Computed values

Crystal	Case	Method	Remark	Activation barrier (from the adsorbed state) [eV]	Transition-state energy (relative to the separated reactants) [eV]	Reverse barrier (from the adsorbed products) [eV]	Overall barrier (largest rise from any state to a later one, desorption included) [eV]
α-cristobalite SiO2(101) with a single-silanol density of 4.9 nm⁻²	reaction O-Al(iBu)2* + H → O-Al(iBu)* + isobutane (ligand's removal by a hydrogen atom; following O-H* + Al(iBu)3 → O-Al(iBu)2* + isobutane; the grafted Al is bonded to one O and one OH of the surface), 1.63 nm² supercell	rev-vdW-DF2//r2SCAN+rVV10	not checked against measurements; a lower path may exist	0.54	0.43	1.73	0.54